Calculated properties

compound, case, method, remark, result
amorphous phase of In-Ga-Zn-O with 5:1:3 cation stoichiometry, "Zn atom (bonded to 4 O; 3.25 Å from the defect) at an O vacancy (charge +2; the missing O was bonded to 2 In and 1 Ga; nearest metals In at 1.4 Å, In at 2.5 Å, Zn at 2.9 Å, Ga at 3.0 Å and Zn at 3.3 Å)", r²SCAN, such values missed their lab check; a learned potential made the glass; includes a lasting rearrangement of the glass, ⁶⁷Zn C_Q 20.7 MHz; EFG asymmetry parameter η 0.55
amorphous InGaZnO4, "Zn atom (bonded to 4 O; 3.63 Å from the defect) at an O vacancy holding one H (charge -1; as H on metal; the missing O was bonded to 1 In and 2 Ga; nearest metals Ga at 1.7 Å, Ga at 1.8 Å, In at 2.4 Å, Zn at 2.8 Å and Zn at 3.2 Å)", LAK on r2SCAN geometries, "such values missed their lab check; a learned potential made the glass; metals trap two of the electrons, and in HSE06 such forms are almost never as stable as charge +1", ⁶⁷Zn C_Q 24.5 MHz
amorphous indium-zinc oxide (1:1 In:Zn), "Zn atom (bonded to 5 O; to 4 O without the defect; 3.88 Å from the defect) at interstitial H (charge +1; as a hydroxyl; nearest metals In at 2.6 Å, In at 2.7 Å, In at 2.8 Å, Zn at 3.0 Å and In at 3.1 Å)", HSE06 on r2SCAN geometries, such values missed their lab check; a learned potential made the glass, ⁶⁷Zn C_Q 22.3 MHz
amorphous phase of In-Ga-Zn-O with 3:2:1 cation stoichiometry, "Zn atom (bonded to 5 O; 3.86 Å from the defect) at an O vacancy (charge +2; the missing O was bonded to 1 In and 2 Ga; nearest metals Ga at 1.7 Å, In at 2.4 Å, Ga at 2.9 Å, Ga at 3.0 Å and In at 3.4 Å)", HSE06 on r2SCAN geometries, such values missed their lab check; a learned potential made the glass; includes a lasting rearrangement of the glass, ⁶⁷Zn C_Q 20.7 MHz